Calculated properties

| Formula | Case | Method | Remark | Shortest H–H distance between the molecule and the surface [angstrom] | Bader charge of the adsorbate [e] |
|---|---|---|---|---|---|
| amorphous SiO2 with 4.1 OH per nm², carrying the product of O-H* + RuCpEt(CO)2 → O-Ru(C5H5)(CO)2* + C2H6 | H2 adsorbed, 1.45 nm² cell | r²SCAN+rVV10 | one patch of a glass that a learned potential made; the precursor's own reaction is doubtful; the slab has a lower form | 2.19 | 0.01 |